- WZ GaAs, under biaxial strain of +3% in the (11-20) plane, other dimensions fixed: DFT (PBEsol) energy relative to the unstrained cell 19.49 meV/atom, mean in-plane stress, positive in tension 4.415 GPa
- tetragonal Cd2GeS4 (I-42m): vdW-DF-cx calculated smallest direct gap 2.065 eV
- tetragonal ZnH2 (P42/mnm), in the MgH2 lattice: AM05 calculated smallest direct gap 1.645 eV
- orthorhombic In3GaAs2Sb2 (Pmm2), +1% strain applied along the [010] axis: DFT (r2SCAN) lattice constant a 4.388 Å, lattice constant b 4.458 Å, lattice constant c 12.43 Å, density 5.513 g/cm³, mean distance to the nearest neighbour 2.659 Å, shortest distance from As to its first shell of neighbours 2.557 Å
- MgScPt4Ge2 (Amm2): PET-OMAD-S (machine-learned potential) lowest optical phonon at the zone centre (negative if imaginary) 63.83 cm⁻¹
- rhombohedral YSc2Al2N5 (R3m), under biaxial strain of -3% in the (0001) plane, other dimensions fixed: DFT (r2SCAN) mean distance to the nearest neighbour 2.142 Å, shortest distance from Al to its first shell of neighbours 2.065 Å, longest distance from Al to its first shell of neighbours 2.094 Å
- monoclinic Ti5NbC2 (Pm): PET-OMat-S (machine-learned potential) formation energy -0.4 eV/atom
- monoclinic Zn2Hg2SeTe3 (Cm): MACE-MPA-0 (machine-learned potential) shear modulus (Hill average) 16.16 GPa, Young's modulus (Hill average) 42.67 GPa, Poisson's ratio (Hill average) 0.320, longitudinal speed of sound in a polycrystal 3.069 km/s, transverse speed of sound in a polycrystal 1.579 km/s, elastic Debye temperature 166.1 K